[r2SCAN meta-GGA] HfW2MoSi7As in Amm2, No. 38, pair in the middle configuration: unit-cell edge length a = 6.521 angstrom, unit-cell edge length b = 6.526 angstrom, c = 16.01 angstrom, d_min(As–As) = 3.263 angstrom